{"compound": "low-density amorphous InGaZnO₄ (4.75 g/cm³)", "system": "Ga atom (bonded to 4 O at 1.82 to 1.88 Å) (the highest in coupling of 3 such), defect-free quenched configuration #2", "method": "r2SCAN with semicore states", "remark": "such values missed their lab check; a learned potential made the glass", "quadrupole coupling C_Q of ⁷¹Ga [MHz]": 14.1}
{"compound": "amorphous In-Ga oxide (In:Ga = 3:1)", "system": "Ga atom (bonded to 4 O; 3.44 Å from the defect) at an O vacancy holding two H (charge +2; as one H on metal and a hydroxyl; the missing O was bonded to 2 In and 2 Ga; nearest metals Ga at 2.0 Å, In at 2.2 Å, Ga at 2.2 Å, In at 2.7 Å and Ga at 3.4 Å)", "method": "LAK on r2SCAN geometries", "remark": "such values missed their lab check; a learned potential made the glass; the sign means little, as η is near 1", "quadrupole coupling C_Q of ⁷¹Ga [MHz]": -14.4}
{"compound": "amorphous In-Ga oxide (In:Ga = 1:1)", "system": "Ga atom (bonded to 4 O; 2.37 Å from the defect) at interstitial H (charge +1; as a hydroxyl; nearest metals Ga at 2.4 Å, In at 2.7 Å, Ga at 2.8 Å, In at 2.9 Å and In at 3.1 Å)", "method": "LAK on r2SCAN geometries", "remark": "such values missed their lab check; a learned potential made the glass; includes a lasting rearrangement of the glass", "quadrupole coupling C_Q of ⁷¹Ga [MHz]": 17.5}
{"compound": "amorphous In-Ga-Zn oxide (In:Ga:Zn = 2:2:1)", "system": "Ga atom (bonded to 4 O at 1.82 to 1.86 Å), defect-free, quenched sample 6", "method": "r2SCAN with semicore states", "remark": "such values missed their lab check; a learned potential made the glass", "quadrupole coupling C_Q of ⁷¹Ga [MHz]": -18.9}
{"compound": "Ga₂O₃ with an amorphous structure", "system": "Ga atom (bonded to 4 O at 1.81 to 1.93 Å) (the lower in coupling of 2 such), defect-free quenched configuration #2", "method": "r2SCAN with semicore states", "remark": "such values missed their lab check; a learned potential made the glass; the sign means little, as η is near 1", "quadrupole coupling C_Q of ⁷¹Ga [MHz]": -21.9}
{"compound": "amorphous In-Ga-Zn-O (In:Ga:Zn = 1:3:2)", "system": "Ga atom (bonded to 4 O; 3.99 Å from the defect) at an O vacancy holding two H (charge 0; as two H on metals; the missing O was bonded to 1 In, 1 Ga and 2 Zn; nearest metals Zn at 1.7 Å, Ga at 1.9 Å, Zn at 2.3 Å, In at 2.4 Å and Zn at 3.5 Å)", "method": "r2SCAN meta-GGA", "remark": "such values missed their lab check; a learned potential made the glass", "quadrupole coupling C_Q of ⁷¹Ga [MHz]": 18.7, "field-gradient asymmetry η": 0.69}
{"compound": "In-Ga-O in the amorphous phase (In:Ga at. ratio 1:5)", "system": "Ga atom (bonded to 4 O; 3.92 Å from the defect) at an O vacancy holding one H (charge +1; as H on metal; the missing O was bonded to 3 Ga; nearest metals Ga at 2.0 Å, Ga at 2.2 Å, Ga at 2.7 Å, Ga at 3.0 Å and Ga at 3.3 Å)", "method": "HSE06 on r2SCAN geometries", "remark": "such values missed their lab check; a learned potential made the glass; includes a lasting rearrangement of the glass", "quadrupole coupling C_Q of ⁷¹Ga [MHz]": 19.5}
{"compound": "amorphous In-Ga-Zn oxide (In:Ga:Zn = 10:1:1)", "system": "Ga atom (bonded to 5 O at 1.85 to 2.09 Å), defect-free, quenched sample 4", "method": "r2SCAN meta-GGA", "remark": "such values missed their lab check; a learned potential made the glass", "quadrupole coupling C_Q of ⁷¹Ga [MHz]": 11.3, "field-gradient asymmetry η": 0.61}